Simulation summary

1. LaF₃(0001) facet, reaction La* + F* + SiCl4(g) → LaCl* + SiFCl3(g) at a top La atom (originally bonded to 9 F), periodic surface cell, 1.33 nm² in area: rev-vdW-DF2//r²SCAN+rVV10 (remark: not checked against measurements) ΔE_uptake of the ligand -0.58 eV
2. α-AlF₃(11-20) surface, reaction Al(acac)* + F* + Hacac(g) → Al(acac)2* + HF(g) at a top Al atom (originally bonded to 5 F), periodic surface cell, 1.39 nm² in area: HSE06-D3(BJ)//r²SCAN+rVV10 (remark: not checked against measurements; a state may be metastable) ΔE_uptake of the ligand -0.34 eV
3. clean α-Al₂O₃(0001) surface, reaction Al(HCOO)* + HCOOH(g) → Al(HCOO)2* + H* (on O) at a top Al atom (originally bonded to 3 O), periodic surface cell, 1.37 nm² in area: rev-vdW-DF2//r²SCAN+rVV10 (remark: not checked against measurements) ΔE_uptake of the ligand -3.23 eV
4. fluorinated wurtzite ZnO(10-10), with 11.9 F per nm², reaction Zn(Me2amd)* + F* + H(Me2amd)(g) → Zn(Me2amd)2* + HF(g) (Me2amd = N,N'-dimethylacetamidinate) at a top Zn atom (originally bonded to 4 F and 1 O), 1.34 nm² cell: RPBE//r²SCAN+rVV10 (remark: not checked against measurements; the surface is metastable, as it has a lower form) ΔE_uptake of the ligand 1.22 eV